Simulation summary

We ran r²SCAN+rVV10 on InGeS3 (R-3) and found that its vdW-corrected r2SCAN phonon thermal conductivity κ_ph in the direction of best heat conduction at 300 K is 7.6 W m-1 K-1.

When the (101) surface plane of kesterite Cu2ZnSiTe4 is calculated with r²SCAN+rVV10, the surface energy γ is 0.53 J/m2.